When Pb2TiSnO6 in Amm2 is calculated with LAK (remark: doubtful: it includes the strain energy of another functional's geometry), the formation enthalpy is -2.2 eV per atom.
When B5N3P2 in R3m is calculated with DFT-LDA (remark: doubtful: it includes the strain energy of another functional's geometry), the formation enthalpy is -0.7 eV per atom.
We ran DFT (PBEsol) on stannous fluoride in Fm-3m and found that its formation enthalpy is -2.2 eV per atom. Experimentally, SnF2 (monoclinic, C2/c) has a formation enthalpy of -649 kJ/mol, or -2.24 eV/atom.
When Ir3NiSi8 in R-3m is calculated with DFT (PBEsol), the formation enthalpy is -0.5 eV per atom.
We ran DFT-LDA on WMo3S3Se5 in Pm (remark: doubtful: it includes the strain energy of another functional's geometry) and found that its formation enthalpy is -0.8 eV per atom.
We ran DFT-LDA on WTi3Si2Ge2 in Pm (remark: doubtful: it includes the strain energy of another functional's geometry) and found that its formation enthalpy is -0.4 eV per atom.
We ran LAK on ZrWN2 in P-3m1 (remark: doubtful: it includes the strain energy of another functional's geometry) and found that its formation enthalpy is -0.7 eV per atom.
We ran PET-OMAD-S (machine-learned potential) on Cd2SSe in C2 and found that its formation enthalpy is -0.6 eV per atom.
We ran DFT (r2SCAN) on Ge2Sb2S5 in Cm and found that its formation enthalpy is -0.2 eV per atom.
When InGaAsSb in Pmn2_1 is calculated with DFT (PBEsol), the formation enthalpy is -0.1 eV per atom.
We ran DFT (PBE) on ScBiAl2O6 in R3 (remark: doubtful: it includes the strain energy of another functional's geometry) and found that its formation enthalpy is -2.6 eV per atom.
When Ni2CoInBi in P3m1 is calculated with SevenNet-0 (machine-learned potential) (remark: doubtful: it relaxed to a cell whose proportions differ from the given one's by over 8%), the formation enthalpy is 0.1 eV per atom.